Within r2SCAN ΔSCF, a Ga atom (with a share of the trapped electrons; neighbours O at 1.84, 1.97 and 2.02 Å; nearest metal Zn at 2.33 Å; 2.67 Å from the defect) at interstitial H (charge -1; as a hydroxyl; nearest metals Zn at 2.4 Å, Zn at 2.4 Å, Zn at 2.5 Å, Zn at 2.6 Å and Ga at 2.7 Å) in amorphous Ga-Zn-O with Ga:Zn = 1:1 (remark: not checked against measurements; a learned potential made the glass; metals trap two of the electrons; includes a lasting rearrangement of the glass; without the cell's charged background, about 0.2 eV higher per unit of positive charge) is found to have a core-level Ga 2p binding-energy shift (relative to its element's mean in the defect-free film) of -0.82 eV.

Within r2SCAN ΔSCF on HSE06 geometries, a Ga atom (bonded to 4 O at 1.80 to 1.91 Å; 4.6 Å from the defect's centre; 4.5 Å into the amorphous InGaZnO4 from the interface) at an O vacancy with added H (charge +3; 1.6 Å into the amorphous InGaZnO4 from the interface) in a stack of all-amorphous Al₂O₃-on-InGaZnO₄ stack (remark: atoms' shifts narrowly missed their lab check; one small model of the interface; includes a wider rearrangement of the stack; an unsure alignment; atoms move off their sites; the passivant doesn't stay bonded at the defect) is found to have a core-level Ga 2p binding-energy shift (relative to the same atom without the defect) of 0.71 eV.

A Ga atom (with a share of the trapped electrons; neighbours O at 1.93, 1.95 and 1.97 Å; nearest metal Zn at 2.60 Å; 1.29 Å from the defect) at an O vacancy (charge 0; the missing O was bonded to 2 Ga and 1 Zn; nearest metals Ga at 1.3 Å, Zn at 1.8 Å, Ga at 2.4 Å, Ga at 2.9 Å and Zn at 3.5 Å) in amorphous Ga-Zn-O with Ga:Zn = 5:1 was studied in r2SCAN ΔSCF (remark: not checked against measurements; a learned potential made the glass), where its core-level Ga 2p binding-energy shift (relative to its element's mean in the defect-free film) equals -0.73 eV.